| compound | space group | case | theory | calculated band gap [eV] |
|---|---|---|---|---|
| indium aluminum gallium selenide (In5Al2GaSe8) | #5 | at the lattice parameters of In5Al2GaTe8 | optB86b-vdW | 0.42 |
| Co3Ni2Si10 | R-3m | -1% uniaxial strain along [1-100] | r2SCAN+rVV10 | 0.00 |